Sc2TeSe (11-20) surface [#194], 5.8 Å film / hybrid DFT (HSE06) / work function Φ 3.09 eV
Al2Co3Si (110) surface [#123], 7.9 Å film / DFT-PBEsol / work function Φ 4.89 eV
cobalt phosphosulfide (010) surface [#31], 13.1 Å film / HISS (remark: doubtful) / work function Φ 5.36 eV
AuCo8 (001) surface [#139], 3.5 Å film / hybrid DFT (HSE06) (remark: doubtful: the run may have ended in a false, metastable or unconverged electronic or spin state) / work function Φ 4.13 eV
NpCuPO [P4/nmm], (100) surface, 7.4 Å film / optPBE-vdW / work function Φ 4.03 eV
AlPt3Mg2 (010) surface [#65], 12.3 Å film / hybrid DFT (HSE06) / work function Φ 4.53 eV
gamma-CuTi-type AgTi (101) surface, 5.4 Å film / DFT (r2SCAN) / work function Φ 3.88 eV
CaFeO3 [Pnma], (100) surface, 10.5 Å film / DFT-PBEsol / work function Φ 5.46 eV
Pd5Au [C2/m], (100) surface, 11.3 Å film / MVS / work function Φ 5.18 eV
Ag2Au4Pd5 (100) surface [#2], 9.5 Å film / DFT (LDA) / work function Φ 5.23 eV
HfTeSe4, Br-on-Se substitution (BrSe) (next to 2 Hf and 1 Te) in a sheet, 1 in 24 / optPBE-vdW (remark: doubtful) / work function Φ 4.70 eV
Zn4Au3Mg (010) surface [#12], 5.5 Å film / hybrid DFT (HSE06) / work function Φ 4.21 eV
B2 CdLu (110) surface, 15.3 Å film / DFT (r2SCAN) / work function Φ 3.89 eV
Sr2Ga3 [Fdd2], (100) surface, 13.0 Å film / SG4 / work function Φ 2.47 eV
Mo3CsTe3 (0001) surface [#176], 11.4 Å film / DFT-PBEsol / work function Φ 4.21 eV
Sn2Au3Sb, (110)-oriented slab, about 13 Å thick (on the ordered crystal's own axes), with In for the outermost Sn / DFT (r2SCAN) / work function Φ 4.29 eV
ZnIrLa, (11-20)-oriented slab, about 11 Å thick / DFT-PBEsol / work function Φ 3.47 eV
YAgCuIn [F-43m], (110) surface, 4.8 Å film / WC / work function Φ 3.28 eV
AuBi, (110) film, about 10 Å thick, with Pd for the outermost Au / hybrid DFT (HSE06) / work function Φ 4.29 eV
InPt6Mg5 (001) surface [#71], 6.3 Å film / DFT (r2SCAN) / work function Φ 4.33 eV
AuZr (110) surface [#123], 10.7 Å film / DFT (r2SCAN) / work function Φ 3.77 eV
InPdPtZr (110) surface [#216], 4.6 Å film / mBEEF / work function Φ 4.19 eV
CoHf2N2 (001) surface [#139], 5.8 Å film / rMS-RPBEl / work function Φ 2.82 eV
Rh4NbHf5 (110) surface [#123], 7.0 Å film / hybrid DFT (HSE06) / work function Φ 4.11 eV